DFT results

formula  space group  theory  remark  atomic volume [Å³/atom]
Ti2HfBi  P4/mmm  DFT (PBEsol)  -  19
LuZr3Al8  P3m1  N12  -  18
TaRuNi4  F-43m  r2SCAN meta-GGA  doubtful  12
Hg2Br3I  Pmm2  DFT-LDA  -  33